Computed values

| compound | symmetry | theory | result | observed |
|---|---|---|---|---|
| CsMn2AsS | Cmcm | r²SCAN | density 4.51 g/cm³; energy above competing phases -39 meV/atom; cohesive energy 3.57 eV/atom | - |
| CsMo2FeAs3 | P21/m | r²SCAN+rVV10 | density 5.77 g/cm³; energy above competing phases 102 meV/atom; cohesive energy 4.12 eV/atom; states at Fermi level 0.30 per eV per atom | - |
| SrGaSn | P-6m2 | r²SCAN | density 5.32 g/cm³; energy above competing phases 17 meV/atom; cohesive energy 3.25 eV/atom; states at Fermi level 0.27 per eV per atom | - |
| Co2CaCsO6 | #225 | r²SCAN | density 5.63 g/cm³; energy above competing phases 420 meV/atom; cohesive energy 4.17 eV/atom; states at Fermi level 0.54 per eV per atom | - |
| Sc4Ce3O12 | #146 | r²SCAN | density 5.38 g/cm³; energy above competing phases 103 meV/atom; cohesive energy 6.96 eV/atom | - |
| Yb3Li3Sb2As | #189 | r²SCAN | density 6.85 g/cm³; energy above competing phases 21 meV/atom; cohesive energy 3.17 eV/atom; states at Fermi level 0.11 per eV per atom | - |
| UO2F2 | #166 | r²SCAN+rVV10 | density 6.67 g/cm³; energy above competing phases -97 meV/atom; cohesive energy 6.16 eV/atom | density 6.37 g/cm³ (computed from X-ray data) |
| AlGa2S3Cl3 | #31 | GGA-PBE | density 2.41 g/cm³; energy above competing phases 21 meV/atom; cohesive energy 3.51 eV/atom | - |
| MnBrCl | #31 | r²SCAN+U+rVV10 | density 3.92 g/cm³; energy above competing phases 31 meV/atom | - |
| MnKI4 | #148 | GGA-PBE | density 3.89 g/cm³; energy above competing phases 41 meV/atom; cohesive energy 2.36 eV/atom | - |
| Fe2Ba2O5 | #123 | r²SCAN+U | density 6.00 g/cm³ | - |
| CoK2H7 | #111 | r²SCAN | density 1.74 g/cm³; energy above competing phases 48 meV/atom; cohesive energy 2.45 eV/atom | - |
| V2Ti3F15 | #10 | r²SCAN+U | density 2.84 g/cm³; energy above competing phases 12 meV/atom | - |
| alarsite (AlAsO4) | - | GGA-PBE | density 3.16 g/cm³; energy above competing phases 5 meV/atom; cohesive energy 5.12 eV/atom | density 3.25 g/cm³ (trigonal, 298 K) |
| BeCoB | #62 | r²SCAN | density 5.36 g/cm³; cohesive energy 5.00 eV/atom; states at Fermi level 0.168 per eV per atom | - |
| BaTiSe3 | Pnma | r²SCAN | density 5.38 g/cm³; cohesive energy 4.59 eV/atom | - |